Q: What does HSE06 give for AgCuGeHgSe<sub>4</sub> [I-4] (temperature: 300)?
A: The lattice contribution to the thermal conductivity at room temperature, maximum over all directions (Boltzmann transport, HSE06) is 0.81 W/(m·K), the average lattice thermal conductivity without isotope scattering at room temperature from the Boltzmann transport equation using HSE06 is 0.81 W/(m·K), the four-phonon scattering fraction for heat-carrying phonons at room temperature (BTE, HSE06) is 30.0 %, the phonon MFP at 50% of cumulative κ<sub>L</sub> at room temperature from the HSE06 Boltzmann transport equation is 54.8 nm, the BTE-calculated a-axis lattice thermal conductivity κ<sub>L</sub> at room temperature at the HSE06 level is 0.80 W/(m·K) and the κ<sub>L</sub> along b at room temperature (BTE, HSE06) is 0.80 W/(m·K).